When an Au atom occupying a Cr lattice site in cubic Laves phase Cr2Ta (1/16 substitution) is calculated with DFT-PBEsol, the density of states within about 0.4 eV of the Fermi energy is 1.016 states/eV per atom. When a neutral missing Ba atom in Al2BaPt (R3m) (32-atom cell, μi = μi(pure element)) is calculated with SevenNet-l3i5 (machine-learned potential), the formation energy is 1.87 eV.